Calculated properties

- double perovskite WMgCa2O6, (010) surface, 11.1 Å thick layer: r2SCAN+D3(BJ)-ATM calculated energy band gap 2.52 eV
- magnesium cadmium zinc selenide MgCd2ZnSe4 (P3m1), (11-20) surface, 6.3 Å thick layer: HSE calculated energy band gap 2.95 eV
- tantalum molybdenum nitride Ta3MoN2 (P3m1), substitutional sulfur on the nitrogen site (SN) (next to 6 Ta), substitution level 1/8: GGA-PBEsol average DOS within approximately ±0.4 eV of the Fermi level 0.555 states/eV per atom
- ZnEuSbF (P4/nmm), (101) surface, 7.7 Å thick layer: HSE12 total magnetic moment per atom 1.75 μ_B/atom